Simulation summary

## Au2K6S3Se (space group R3, rhombohedral)
r2SCAN+D3(BJ)-ATM results
remark: doubtful: it includes the strain energy of another functional's geometry
K3AuSe2–K3AuS2 mixing energy (R-3c endmembers as reference): 1.356 meV per atom

## Au2K6SSe3 (space group R3, rhombohedral)
r2SCAN+D3(BJ)-ATM results
remark: doubtful: it includes the strain energy of another functional's geometry
K3AuSe2–K3AuS2 mixing energy (R-3c endmembers as reference): 1.261 meV per atom

## AuK3SSe (space group R3c, rhombohedral)
WC results
remark: doubtful: it includes the strain energy of another functional's geometry
K3AuSe2–K3AuS2 mixing energy (R-3c endmembers as reference): 1.875 meV per atom